| Formula | Symmetry | System | Method | Remark | Result |
|---|---|---|---|---|---|
| amorphous GaZnO_x (Ga/Zn = 1/5) | - | Zn atom (bonded to 4 O; 3.43 Å from the defect) at interstitial H (charge -1; as H on metal; nearest metals Zn at 1.6 Å, Zn at 1.6 Å, Zn at 2.8 Å, Zn at 2.9 Å and Zn at 3.2 Å) | LAK on r2SCAN geometries | such values missed their lab check; a learned potential made the glass; usually not the lowest form at this charge; includes a lasting rearrangement of the glass | C_Q (e²qQ/h) of ⁶⁷Zn 24.9 MHz |
| zinc-blende gallium arsenide | F-43m, #216 | complex formed by a magnesium-on-gallium substitution and interstitial lithium, charge 0, C2v symmetry | PBEsol at r2SCAN's lattice | - | average distance between the defect Li and its 4 neighbouring As atoms in a supercell of 64 lattice sites sampled at a single k-point 2.504 Å; average distance between the defect Mg and its 4 neighbouring As atoms in a supercell of 64 lattice sites sampled at a single k-point 2.549 Å |
| (0001) face of wurtzite-structure ZnO after hydroxylation, carrying 5.6 OH bridges per nm² | - | surface Zn atom (bonded to 3 O, and to O of the adsorbate; 1.3 Å below the adsorbate-free surface's top heavy atom) beside the adsorbed product of the step O-SnMe3* + H2O → O-SnMe2(OH)* + CH4 (earlier: SnMe4 binds at O-H and loses Me as CH4), coverage 0.92 per nm² | HSE06 ΔSCF on r2SCAN+rVV10 geometries | its lab check passed, but had no case like this; the slab has an unscreened polarization field; the slab's own field lowers the top's lines by roughly 0.2 eV against the substrate's; the product may have lower forms | ΔBE(Zn 2p3/2) vs. the substrate peak 0.15 eV |
| wurtzite gallium nitride | P6₃mc, #186 | complex formed by a magnesium-on-gallium substitution and a zinc-on-gallium substitution, charge 0, spin 1, about Cs symmetry, nucleus: Mg with 4 N at 2.02 to 2.09 Å, part of the defect, 2.09 Å from the atom with the most spin | PBEsol on HSE06 geometries | probably depends on the cell's size; not a gapped ground state in this method; the isotropic part lacks core polarization | ²⁵Mg isotropic hyperfine coupling constant 1.57 MHz; axial component b of the ²⁵Mg hyperfine tensor (A_∥ = A_iso + 2b) -0.38 MHz |
| V/N co-substituted polar orthorhombic ZrO₂, V at 6.25% of the cation sublattice and N at 3.12% of the anion sublattice | - | stress-free, one quasi-random Zr30V2O62N2 cell, single domain, axis 1 the long one and 3 along the polarization as counted from fluorite | HSE06 | not checked against measurements | 31 component of the piezoelectric stress tensor e -2.69 C/m2; 32 component of the piezoelectric stress tensor e -1.94 C/m2; 15 component of the piezoelectric stress tensor e -0.53 C/m2; 24 component of the piezoelectric stress tensor e 0.65 C/m2 |
| vanadium aluminum carbide (V₂AlC) | P6₃/mmc, #194 | indium-on-aluminum substitution | RPBE on r2SCAN geometries | not checked against measurements | defect formation energy of dissolved In, chemical potentials fixed by bulk In and bulk Al 0.93 eV |
| HfO2 | Pca21 | polar orthorhombic structure, axes b < c < a, in tension along [100], other stresses relaxed | r2SCAN | - | lowest phonon frequency at 4.4% tensile strain (small-supercell wavevectors, translational modes excluded, negative if imaginary) 2.89 THz |
| amorphous MgAl₂O₄ network | - | one H2O molecule, at one cell's lowest site, centred 2.02 Å from the nearest atom of the undisturbed glass, closest contact H to O 1.50 Å | PBE0-D3(BJ) on r2SCAN+rVV10 geometries | not checked against measurements; a learned potential made the glass; bonds of the glass change; for the intact gas, which may also react with the glass | solution energy (relative to the free gas, negative if bound) -1.19 eV |
| amorphous In-Ga-Zn-O (In:Ga:Zn = 1:3:2) | - | O atom (of a hydroxyl; neighbours Ga at 1.95 Å (which has 5 O), Ga at 1.99 Å (5 O); H at 0.974 Å; 0.97 Å from the defect) at interstitial H (charge +1; as a hydroxyl; nearest metals Ga at 2.5 Å, Ga at 2.5 Å, Ga at 3.3 Å, Zn at 3.4 Å and Ga at 3.5 Å), 1 eV broadening, energy scale calibrated to ZnO's measured peak | LAK with a full core hole on r2SCAN geometries | not checked against measurements; a learned potential made the glass | oxygen K-edge photoabsorption cross section at peak 1 of 2 1.61 Mb; O K-edge XANES peak height (absolute cross section, 2nd of 2 peaks) 0.49 Mb |
| elementary step SiHN(CH₃)₂* → SiN(CH₃)₂* + H* at the Si/Ti-terminated (0001) surface of Ti₅Si₃ | - | - | r2SCAN+rVV10//rev-vdW-DF2 | the same calculation in rev-vdW-DF2 missed its lab check; run without spin, with rev-vdW-DF2's change with spin added; the program warned about an electronic state; the barrier may be too low, as DFT didn't follow the whole path | activation energy (E_a) relative to the adsorbed reactant state 0.76 eV |
| amorphous In-Ga-Zn-O (In:Ga:Zn = 1:2:1) | - | Ga atom (bonded to 5 O; 3.64 Å from the defect) at an O vacancy holding one H (charge +1; as H on metal; the missing O was bonded to 1 In and 2 Ga; nearest metals Ga at 1.9 Å, In at 2.1 Å, Ga at 2.4 Å, Zn at 2.8 Å and In at 3.6 Å) | r2SCAN | not checked against measurements; a learned potential made the glass; without the cell's charged background, about 0.2 eV higher per unit of positive charge; with the core hole its sign may differ | initial-state Ga 1s core-level shift (CLS) from the mean Ga binding energy in the defect-free film -0.23 eV; Ga 1s BE shift (initial state only, same atom, defective minus pristine) 0.09 eV |
| C adatom on the Ir(111) surface with an initial O areal density of 9.7 nm⁻² | - | 1.03 nm² cell | optB88-vdW//rev-vdW-DF2 | the same calculation in rev-vdW-DF2 missed its lab check on clean surfaces; the layer rearranges into a higher form than its reference, and a lower one may exist; the search may have missed a lower arrangement of the layer | reaction energy of formation from gaseous CH₄ and gaseous H₂ 3.20 eV; shift in adsorption energy vs. the clean surface (positive if weaker) 1.74 eV |